formula  space group  functional  remark  highest optical phonon frequency at Γ [cm⁻¹]
BaRh3Sn2  #191  GGA-PBEsol  without LO-TO splitting  246